Simulation summary

isolated slab with 6 metal-atom layers built from bulk antipolar Pbca HfO2 in the (001) orientation, orientation indexed to a 10.0 × 5.2 × 5.0 Å cell, clean slab, 1 substitutional La at Hf sites with 1 interstitial H in each 52 Å² lateral cell, dopants in cation layer 1 from the surface / r²SCAN+rVV10 (remark: this method missed its lab check; includes a rearrangement of a face with the dopants in the middle) / segregation energy from the film's middle (negative if favorable): -2.792 eV per La